GaAs (F-43m) with Sn on 3.12% of the As sites (6.9×10²⁰ cm⁻³), periodic array of neutral dopants, at the undoped r2SCAN lattice, no spin-orbit coupling by r²SCAN (remark: not checked against measurements; the mass is rough, as the band is strongly mixed) => band velocity renormalization v/v_undoped at the Fermi surface (corrected for Brillouin-zone folding) 1.01
α-Ga2O3:Hf (R-3c) with Hf_Ga on 6.25% of Ga sites, 2.6×10²¹ cm⁻³, periodic array of neutral dopants, at the undoped r2SCAN lattice, no spin-orbit coupling by HSE06 on r²SCAN geometries (remark: not checked against measurements) => band velocity renormalization v/v_undoped at the Fermi surface (corrected for Brillouin-zone folding) 0.98, Bloch spectral weight of the unfolded band at the Fermi level E_F 91 %, hafnium admixture in the band at the Fermi energy 4.5 %, projected weight of the undoped band on the atom to be replaced, at the Fermi surface 3.2 %
SnO2 (P42/mnm) at a substitutional As doping level of 5.7×10²⁰/cm³ (2.08% of Sn positions), periodic array of neutral dopants, at the undoped r2SCAN lattice, no spin-orbit coupling by TASK on r²SCAN geometries (remark: not checked against measurements) => band velocity renormalization v/v_undoped at the Fermi surface (corrected for Brillouin-zone folding) 0.93, Bloch spectral weight of the unfolded band at the Fermi level E_F 75 %, arsenic admixture in the band at the Fermi energy 10 %, projected weight of the undoped band on the atom to be replaced, at the Fermi surface 1.2 %
GaP (F-43m) with Be on 6.25% of the Ga sites (1.5×10²¹ cm⁻³), periodic array of neutral dopants, at the undoped r2SCAN lattice, no spin-orbit coupling by HSE06 on r²SCAN geometries (remark: not checked against measurements) => band velocity renormalization v/v_undoped at the Fermi surface (corrected for Brillouin-zone folding) 0.99, Bloch spectral weight of the unfolded band at the Fermi level E_F 98 %, beryllium admixture in the band at the Fermi energy 1.5 %, projected weight of the undoped band on the atom to be replaced, at the Fermi surface 1.8 %
AlSb (F-43m) with Si on 1.56% of the Sb sites (2.7×10²⁰ cm⁻³), periodic array of neutral dopants, at the undoped r2SCAN+rVV10 lattice, no spin-orbit coupling by r²SCAN (remark: not checked against measurements) => band velocity renormalization v/v_undoped at the Fermi surface (corrected for Brillouin-zone folding) 0.99, Bloch spectral weight of the unfolded band at the Fermi level E_F 98 %, silicon admixture in the band at the Fermi energy 1.5 %, projected weight of the undoped band on the atom to be replaced, at the Fermi surface 1.4 %
CdTe (F-43m) with Na on 6.25% of the Cd sites (9.0×10²⁰ cm⁻³), periodic array of neutral dopants, at the undoped r2SCAN+rVV10 lattice, no spin-orbit coupling by LAK on r²SCAN geometries (remark: not checked against measurements) => band velocity renormalization v/v_undoped at the Fermi surface (corrected for Brillouin-zone folding) 0.90, Bloch spectral weight of the unfolded band at the Fermi level E_F 89 %, sodium admixture in the band at the Fermi energy 0.2 %, projected weight of the undoped band on the atom to be replaced, at the Fermi surface 1.1 %
2H-MoSe2 (P63/mmc) with Cl on 1.56% of the Se sites (5.0×10²⁰ cm⁻³), bulk layered crystal, periodic array of neutral dopants, at the undoped r2SCAN+rVV10 lattice, site symmetry 3m, no spin-orbit coupling by r²SCAN on r²SCAN+rVV10 geometries (remark: not checked against measurements; another form is close in energy, and other methods may prefer it; the mass is rough, as the band is strongly mixed) => band velocity renormalization v/v_undoped at the Fermi surface (corrected for Brillouin-zone folding) 0.90
Si3Ge (P-4m2) with N on 1.04% of the Si sites (3.8×10²⁰ cm⁻³), ordered alloy, periodic array of neutral dopants, site beside 4 Si, at the undoped r2SCAN lattice, site symmetry m, no spin-orbit coupling by r²SCAN (remark: not checked against measurements; another form is close in energy, and other methods may prefer it) => zone-folding-corrected conduction-band group velocity relative to the undoped band's, at the Fermi level that one electron per dopant would give 0.93, conduction-band unfolding weight at the nominal Fermi energy for one electron per impurity 90 %, N character of the conduction band at the Fermi level corresponding to one electron per dopant 0.4 %, pre-doping CB weight on the replaced atom at E_F for 1 e⁻ per dopant 0.3 %